DFT results

| Crystal | Symmetry | Theory | B/G | Longitudinal acoustic velocity [km s⁻¹] | Shear sound velocity [km s⁻¹] | Average speed of sound [km s⁻¹] | Debye temperature [K] | Glass limit of κ_lat [W/(m·K)] |
|---|---|---|---|---|---|---|---|---|
| BaF6Mn2 | P-31m | r2SCAN+U | 3.20 | 4.58 | 2.15 | 2.42 | 282 | 0.76 |